r2SCAN+U+rVV10 predicts that C6H12CaMnO12(10-1) (C2/c) (terminated by H (out of 3 H), with 2 H (out of 3 H) and C beneath) has a magnetic moment within the atomic spheres of the uppermost Mn atoms of 4.25 μB. r2SCAN with HSE06 band edges gives F on Se's site in Cu2InAlSe4 (I-42m) a charge-state transition level (+/0) referenced to the VBM of 0.86 eV, a charge-state transition level (+/0) under the CBM of 0.32 eV, a charge-state transition level (0/-) referenced to the VBM of 0.90 eV and a charge-state transition level (0/-) under the CBM of 0.28 eV. hybrid DFT (HSE06) gives the (100) surface of NdBO3 (Pnma) (ending in BO3 over Nd, from the bulk band edges) (remark: 4f levels left out) an ionization energy of 7.1 eV. DFT (r2SCAN) gives C15 LuFe2(110) (Fd-3m) (terminated by a half-occupied layer of Fe, with LuFe beneath) a γ_surf of 1.8 J/m^2. r2SCAN+rVV10 predicts that HfTe5 (Cmcm) has a ΔH_f of -0.5 eV atom⁻¹. r2SCAN+rVV10 gives anti-Th3P4-type La4Sb3(110) (terminated by a half-occupied layer of Sb, with La beneath) a workfunction of 3.3 eV. DFT (r2SCAN) gives MnFeAl2(010) (Pmmm) (MnFe-terminated, with 2 Al beneath) a workfunction of 4.0 eV. DFT (r2SCAN) predicts that Cu3MnS4(112) (I-42m) (Cu3Mn-terminated, with 4 S beneath and, on the other side, terminated by 4 S, with Cu3Mn beneath) has a γ_avg of 0.53 J/m^2 and an isotropic part of the mean tensile surface stress of -0.4 N/m. r2SCAN with HSE06 band edges predicts that a boron-site vacancy in Sr2BN2F (Pnma) has a charge-state transition level (-/3-) referenced to the VBM of 3.68 eV and a charge-state transition level (-/3-) under the CBM of 0.06 eV. DFT (r2SCAN) gives PdGa5(110) (I4/mcm) (terminated by a half-occupied layer of Ga, with Ga beneath) a workfunction of 4.2 eV. DFT (r2SCAN) gives AlSiCN(11-20) (P3m1) (AlSiCN-terminated, with AlSiCN beneath) a γ_surf of 2.6 J/m^2. DFT (r2SCAN) predicts that PtSnSe(021) (Pca21) (terminated by a half-occupied layer of Se, with Pt beneath, from the bulk band edges) has an ionization energy of 5.4 eV. DFT (r2SCAN) gives the (001) surface of Sr2CoO4 (I4/mmm) (ending in O over Sr) a surface relaxation Δz of the outer O atoms (relative to the slab center, outward positive) of -0.01 Å. DFT (r2SCAN) predicts that MgCdZn2O4(001) (I-42m) (terminated by a half-occupied layer of Zn, with 2 O beneath, from the bulk band edges) has an ionization energy of 5.8 eV. hybrid DFT (HSE06) predicts that an oxygen-site vacancy in CdSO4·H2O (P21/c) (4e Wyckoff site, (x, y, z) = (0.28, 0.1, 0.23)) (remark: further charges may be stable) has a charge-state transition level (2+/0) referenced to the VBM of 2.59 eV and a charge-state transition level (2+/0) under the CBM of 3.03 eV. r2SCAN+rVV10 gives the (110) surface of MgAu2F8 (C2/m) (ending in F over AuF, from the bulk band edges) an electron affinity (EA) of 7.4 eV. r2SCAN+rVV10 with HSE06 band edges gives a native sulfur interstitial in Cs3AsS4 (Pnma) a FWHM at 300 K of the luminescence from electron capture by a centre of charge +1 of 0.39 eV. r2SCAN+rVV10 predicts that C3H6MnN4O4(110) (Pca21) (H-terminated, with H3O beneath) has a calculated surface band gap of 2.69 eV. DFT (r2SCAN) predicts that stillwellite-type LaSiBO5(10-10) (P31) (terminated by O (out of LaSiO), with O, LaSi and O beneath, from the bulk band edges) has an ionization energy of 7.5 eV. r2SCAN+rVV10 with HSE06 band edges gives the hydrogen interstitial in WMoS4 (P-6m2) (remark: further charges may be stable) an unpaired-electron count n_unp at a net charge of +1 of 0.00 and an unpaired-electron count n_unp at a net charge of 0 of 1. DFT (r2SCAN) gives ilmenite-type AgBiO3(10-11) (Ag-terminated, with O beneath) a workfunction of 5.8 eV. r2SCAN with HSE06 band edges predicts that Zr on Y's site in YB3O6 (Ibam) has a zero-phonon line (ZPL) for hole capture at q = 0 of 4.44 eV, an E_rel (h⁺ capture at q = 0) of 0.97 eV, a mean phonon energy ħω for hole capture at q = 0 of 93 meV, a Huang–Rhys factor (lower bound) for hole capture in the 0 charge state of 10.5, a classical hole capture barrier (q = 0) of 3.09 eV and a luminescence peak if a centre of charge 0 captures a hole radiatively of 3.47 eV. DFT (r2SCAN) predicts that a neutral magnesium-site vacancy in chalcopyrite MgSiP2 (I-42d) (Mg-rich chemical potentials) has an energy of formation of 4.3 eV. DFT (r2SCAN) gives the (001) surface of Ti3ZnO (Cmcm) (ending in TiZn over Ti) a workfunction of 4.2 eV.